According to PBE0-D3(BJ), the gas-phase reaction TiI4 + NH3 → TiI3(NH2) + HI (remark: not checked against measurements) has an entropy of reaction at 298 K and 1 bar of 32 J/(mol K).
According to ωB97X-D3(BJ), the gas-phase reaction of Pt(CH<sub>2</sub>CHCH<sub>2</sub>)<sub>2</sub> with HCl giving the oxidative-addition product PtH(CH<sub>2</sub>CHCH<sub>2</sub>)<sub>2</sub>Cl (remark: a species has a lower, rearranged form) has a ΔS<sub>rxn</sub> at 298 K and 1 bar of -137.8 J/(mol K) and a zero-point energy correction to the reaction enthalpy of 12.6 kJ mol⁻¹.
According to ωB97X-D3(BJ), the gas-phase ligand-exchange reaction TaH(CH<sub>3</sub>)<sub>3</sub>Cl + SiH<sub>4</sub> → TaH<sub>2</sub>(CH<sub>3</sub>)<sub>3</sub> + SiH<sub>3</sub>Cl has a ΔS<sub>rxn</sub> at 298 K and 1 bar of 30.8 J/(mol K) and a zero-point energy correction to the reaction enthalpy of -5.1 kJ mol⁻¹.
At the ωB97X-D3(BJ) level, the gas-phase abstraction pathway from NbF<sub>5</sub> + GeH<sub>3</sub> to NbF<sub>4</sub> + GeH<sub>3</sub>F shows a ΔS<sub>rxn</sub> at 298 K and 1 bar of 15.5 J/(mol K) and a zero-point energy correction to the reaction enthalpy of 5.4 kJ mol⁻¹.
At the ωB97X-D3(BJ) level, the gas-phase ligand exchange Mo((CH3)3CN)2Cl2 + AlH3 → MoH((CH3)3CN)2Cl + AlH2Cl shows a ΔS<sub>rxn</sub> at 298 K and 1 bar of 22.5 J/(mol K) and a zero-point energy correction to the reaction enthalpy of 5.1 kJ mol⁻¹.
According to ωB97X-D3(BJ), the gas-phase oxidative addition Ir(C2H4)(acac) + SiH2Cl2 → IrH(SiHCl2)(C2H4)(acac) (acac: acetylacetonate) has a ΔS<sub>rxn</sub> at 298 K and 1 bar of -184.4 J/(mol K) and a zero-point energy correction to the reaction enthalpy of 9.1 kJ mol⁻¹.
According to PBE0-D3(BJ), the gas-phase reaction Co(Me-amd)2 + H2O → Co(OH)(Me-amd) + HMe-amd (Me-amd: N,N'-dimethylacetamidinato) (remark: not checked against measurements; a ground state's spin is unsure) has an entropy of reaction at 298 K and 1 bar of 47 J/(mol K).
At the ωB97X-D3(BJ) level, the gas-phase protolysis Pt(CH2CHCH2)2 + HI → Pt(CH2CHCH2)I + CH3CHCH2 shows a ΔS<sub>rxn</sub> at 298 K and 1 bar of 53.3 J/(mol K) and a zero-point energy correction to the reaction enthalpy of 10.9 kJ mol⁻¹.